* thermal ALD of Mo on Mo(111) from MoCl4, then SiH4, doses: 10 Pa for 2 s then 100 Pa for 10 s, with 5 s purges: a mean-field microkinetic model on r2SCAN+rVV10//rev-vdW-DF2 (worse than guessing on published processes) (remark: this model missed its lab check; some by-products' volatility is assumed; no growth of Mo, with solid MoSi2 favoured; that may be false, as this functional puts deposition too far uphill) net growth per cycle (GPC) of Mo at 100 °C 0.00 atoms/nm²
* thermal ALD of MoSi2 on Si-terminated hexagonal MoSi2(10-11) from MoBr4, then SiCl4, then H2, doses: 10 Pa for 2 s then 100 Pa for 10 s then 100 Pa for 10 s, with 5 s purges: a mean-field microkinetic model on r2SCAN+rVV10//rev-vdW-DF2 (worse than guessing on published processes) (remark: this model missed its lab check; growth from the precursor alone may be false; some by-products' volatility is assumed; saturation is unsure, as dense layers rebuild the surface; self-limited growth, off the film's composition) net growth per cycle (GPC) of Mo at 300 °C 0.84 atoms/nm², net growth per cycle (GPC) of Si at 300 °C 0.00 atoms/nm²
* thermal ALD of Mo5Si3 on Si-terminated Mo5Si3(110) from MoF6, then SiH4, then H2, doses: 10 Pa for 2 s then 100 Pa for 10 s then 100 Pa for 10 s, with 5 s purges: a mean-field microkinetic model on r2SCAN+rVV10//rev-vdW-DF2 (worse than guessing on published processes) (remark: this model missed its lab check; some by-products' volatility is assumed; saturation is unsure, as dense layers rebuild the surface; no growth of Mo5Si3; that may be false, as this functional puts deposition too far uphill) net growth per cycle (GPC) of Mo at 100 °C 0.00 atoms/nm², net growth per cycle (GPC) of Si at 100 °C 0.00 atoms/nm²